{"formula": "TeSeO₄", "sg": "Ima2, #46", "xc": "G0W0@r2SCAN, before the exciton", "calculated Eg (G0W0, no excitonic correction) [eV]": 4.97}
{"formula": "RbLi₂ErBr₄Cl₂", "sg": "C2, #5", "xc": "G0W0@r2SCAN, before the exciton", "remark": "4f levels left out", "calculated Eg (G0W0, no excitonic correction) [eV]": 7.93}
{"formula": "SrHg₃Ti₄O₁₂", "sg": "P6₃/mcm, #193", "xc": "G0W0@r2SCAN, before the exciton", "calculated Eg (G0W0, no excitonic correction) [eV]": 3.05}
{"formula": "Cd₂GaF₇", "sg": "Pnma, #62", "xc": "G0W0@r2SCAN, before the exciton", "calculated Eg (G0W0, no excitonic correction) [eV]": 7.42}
{"formula": "ZrMo₂O₈", "sg": "C2/m, #12", "xc": "G0W0@r2SCAN, before the exciton", "calculated Eg (G0W0, no excitonic correction) [eV]": 4.81}
{"formula": "C₄H₄BBr", "sg": "P2₁2₁2, #18", "xc": "G0W0@r2SCAN, before the exciton", "calculated Eg (G0W0, no excitonic correction) [eV]": 4.23}
{"formula": "HgSi₂O₅", "sg": "P1̄, #2", "xc": "G0W0@r2SCAN, before the exciton", "calculated Eg (G0W0, no excitonic correction) [eV]": 6.82}
{"formula": "GaAlP2", "sg": "Pna21", "xc": "G0W0@r2SCAN, before the exciton", "calculated Eg (G0W0, no excitonic correction) [eV]": 2.63}
{"formula": "cristobalite-like GeSe₂", "sg": "I4̄2d, #122", "xc": "G0W0@r2SCAN, before the exciton", "calculated Eg (G0W0, no excitonic correction) [eV]": 2.77}
{"formula": "AuS₃O₉F₃", "sg": "P2₁/c, #14", "xc": "G0W0@r2SCAN, before the exciton", "calculated Eg (G0W0, no excitonic correction) [eV]": 4.86}
{"formula": "CaHgTi₂O₆", "sg": "P4₂/nmc, #137", "xc": "G0W0@r2SCAN, before the exciton", "calculated Eg (G0W0, no excitonic correction) [eV]": 3.28}
{"formula": "rutile TiO₂", "xc": "G0W0@r2SCAN, before the exciton", "calculated Eg (G0W0, no excitonic correction) [eV]": 3.43}
{"formula": "RbBaSnNbO₆", "sg": "F4̄3m, #216", "xc": "G0W0@r2SCAN, before the exciton", "calculated Eg (G0W0, no excitonic correction) [eV]": 4.97}
{"formula": "Pb₄Hf₃TiO₁₂", "sg": "Pm, #6", "xc": "G0W0@r2SCAN, before the exciton", "calculated Eg (G0W0, no excitonic correction) [eV]": 4.27}
{"formula": "CoSc3O6", "sg": "R-3", "xc": "G0W0@r2SCAN, before the exciton", "calculated Eg (G0W0, no excitonic correction) [eV]": 3.40}
{"formula": "BaIn₄Se₇", "sg": "Pc, #7", "xc": "G0W0@r2SCAN, before the exciton", "calculated Eg (G0W0, no excitonic correction) [eV]": 2.62}
{"formula": "GeIrSe", "sg": "P21/c", "xc": "G0W0@r2SCAN, before the exciton", "calculated Eg (G0W0, no excitonic correction) [eV]": 1.34}
{"formula": "Sc₂Ti₃O₉", "sg": "C2/c, #15", "xc": "G0W0@r2SCAN, before the exciton", "calculated Eg (G0W0, no excitonic correction) [eV]": 4.46}